Simulation summary

| Formula | Symmetry | Case | Theory | Remark | Result |
|---|---|---|---|---|---|
| iridium (Ir) | #225 | freestanding 3.08-nm-thick (100)-oriented thin film, 16-atomic-layer-thick film | r2SCAN meta-GGA | not checked against measurements | formation energy per atom relative to the parent bulk crystal at 0 K 0.181 eV atom⁻¹; (E − E_bulk)/A at 0 K (A the nominal surface area) 3.12 J m⁻² |
| nickel monoaluminide (NiAl) | #221 | isolated [100] nanowire with a diameter of 0.46 nm, made, 4 atoms per unit cell, composition Al2Ni2 | r2SCAN meta-GGA | not checked against measurements; the relaxation wasn't fully converged; magnetic here, unlike the bulk, perhaps spuriously | formation energy per atom relative to the parent bulk crystal at 0 K 1.587 eV atom⁻¹; (E − E_bulk)/A at 0 K (A the nominal surface area) 2.48 J m⁻² |
| cobalt aluminide (CoAl) | #221 | freestanding 0.73-nm-thick (111)-oriented thin film, 9 atomic planes, top and bottom surfaces terminated by aluminum | RPBE on rescaled PBEsol geometries | not checked against measurements | excess energy with respect to bulk at 0 K with metallic aluminum as the reference for surplus atoms 0.331 eV atom⁻¹; surface energy per nominal area at 0 K (excess atoms referenced to Al metal) 1.67 J m⁻² |
| titanium trialuminide (Al3Ti) | #139 | freestanding 0.23-nm-thick (112)-oriented thin film, D022 structure, 1 atomic layer | RPBE on rescaled r2SCAN geometries | not checked against measurements | formation energy per atom relative to the parent bulk crystal at 0 K 1.210 eV atom⁻¹; (E − E_bulk)/A at 0 K (A the nominal surface area) 1.38 J m⁻² |
| tantalum arsenide (TaAs) | #109 | freestanding 1.8-nm-thick (112)-oriented thin film, 16-atomic-layer slab, asymmetrically terminated, topmost layer Ta | r2SCAN meta-GGA | not checked against measurements; magnetic here, unlike the bulk, perhaps spuriously | formation energy per atom relative to the parent bulk crystal at 0 K 0.234 eV atom⁻¹; (E − E_bulk)/A at 0 K (A the nominal surface area) 1.94 J m⁻² |
| Ru | P63/mmc | free-standing 1.21 nm diameter [2-1-10] nanowire, 23 atoms per repeat | r2SCAN meta-GGA | not checked against measurements; magnetic here, unlike the bulk, perhaps spuriously | formation energy per atom relative to the parent bulk crystal at 0 K 0.911 eV atom⁻¹; (E − E_bulk)/A at 0 K (A the nominal surface area) 3.26 J m⁻² |
| Au | Fm-3m | free-standing 2.38 nm thick (111) film, 10 atomic layers | PBEsol on rescaled r2SCAN geometries | not checked against measurements | formation energy per atom relative to the parent bulk crystal at 0 K 0.089 eV atom⁻¹; (E − E_bulk)/A at 0 K (A the nominal surface area) 0.98 J m⁻² |
| copper (Cu) | #225 | isolated [110] nanowire with a diameter of 1.02 nm, made, 18 atoms per unit cell | PBEsol on rescaled r2SCAN geometries | not checked against measurements | formation energy per atom relative to the parent bulk crystal at 0 K 0.516 eV atom⁻¹; (E − E_bulk)/A at 0 K (A the nominal surface area) 1.85 J m⁻² |